compound & symmetry & case & method & remark & N(E) within ~0.2 eV of EF [states/eV per atom] \\
\hline
AIS (AgInS2) & #156 & fixed AgInSe2 cell & hybrid DFT (HSE06) & doubtful: a control may not isolate what it is meant to, or may not be quite as described & 0.104 \\